First-principles data

| crystal | symmetry | case | theory | remark | EA [eV] |
|---|---|---|---|---|---|
| ThCr2Si2-type BaRu2As2 | I4/mmm | (101) surface, 3.9 Å film | vdW-DF | - | 3.8 |
| SnIn2Se | I-42d | (110)-oriented surface, 4.5 Å thin film | HSE06 | - | 3.5 |
| Ag2HgGeSe2Te2 | Fmm2 | (110) surface, 6.1 Å film | GAM | doubtful: the cells may differ in a second way, such as a distortion that only some of them made, so their differences needn't come from the stated change | 4.2 |
| barium dicarbide | C2/c | (010)-oriented surface, 9.4 Å thin film | mBEEF | - | 1.8 |
| Mg2SSe | I-42d | (110) surface, 12.3 Å film | GGA-PBEsol | - | 3.4 |
| GaIn2As3 | Cmc21 | (100)-oriented surface, 4.1 Å thin film | GGA-PBEsol | - | 3.6 |
| Ga2Te5 | C2/m | sheet, 1 layer | HISS | - | 3.8 |
| HfTiS2Se2 | P2/m | sheet, 2 layers | r2SCAN+D3(BJ) | - | 5.6 |
| ZnCd2SeTe2 | Cmc21 | (010)-oriented surface, 11.4 Å thin film | sX-LDA | - | 4.2 |
| Pb2SrF6 | Immm | (001)-oriented surface, 12.4 Å thin film | GGA-PBEsol | - | 2.1 |
| CsSnFBr2 | P21/m | (010) surface, 8.7 Å film | optB88-vdW | doubtful: the cells may differ in a second way, such as a distortion that only some of them made, so their differences needn't come from the stated change | 2.4 |
| CdTlSbCl6 | P312 | (11-20)-oriented surface, 10.2 Å thin film | r²SCAN | - | 3.6 |
| Pt3VS3Se5 | Cm | two-dimensional crystal, thickness 1 layer | r2SCAN+D3(BJ) | doubtful | 5.2 |
| rubidium trichlorostannate | Amm2 | (010)-oriented surface, 15.2 Å thin film | MS0 | doubtful: the cells may differ in a second way, such as a distortion that only some of them made, so their differences needn't come from the stated change | 2.8 |
| KLiMgO2 | C2/m | (100) surface, 9.3 Å film | HSE06 | - | 1.3 |
| SnPb2S3 | Imm2 | (010)-oriented surface, 8.8 Å thin film | LDA | - | 3.6 |
| MgAs2 | - | (001)-oriented film, ≈8-Å-thick layer | HSE06 | - | 3.3 |
| B5P2AsSb2 | C2 | (100)-oriented surface, 11.5 Å thin film | SG4 | - | 4.5 |
| CuK4RbSb2 | R-3m | (11-20)-oriented surface, 11.8 Å thin film | HSE06 | - | 1.9 |
| Sb2Te5 | - | neutral Sb-on-Te antisite (4-fold site) in a sheet, 35-atom cell | GGA-PBEsol | - | 5.0 |
| Ba2TbNbO6 | I4/m | (100) surface, 11.9 Å film | GGA-PBEsol | - | 2.8 |
| TiSi3C4 | Cm | (010)-oriented surface, 4.7 Å thin film | HSE06 | - | 4.2 |
| GaBiO3 | R-3 | (11-20)-oriented surface, 10.3 Å thin film | HSE06 | - | 2.6 |
| ZnCdBeTe3 | P3m1 | (11-20)-oriented surface, 6.4 Å thin film | r²SCAN | - | 3.7 |